Compound, Case, Method, ΔE_ZPE of the intrinsic activation barrier (adsorbed state → TS) [eV], "Zero-point vibrational contribution to the energy of the activated complex, relative to the separated reactants [eV]", Zero-point vibrational energy (ZPVE) correction to the adsorption energy of the reactant before it reacts [eV]
β-Si3N4(0001) with 6.0 NH2 and 6.0 NH per nm², "reaction N-SiCl3* + N2H4 → N-SiCl2(NHNH2)* + HCl (co-reactant's ligand exchange; following N-H* + SiCl4 → N-SiCl3* + HCl; the grafted Si is bonded to one NH of the surface), 1.50 nm² cell", r2SCAN+rVV10, -0.06, 0.08, 0.14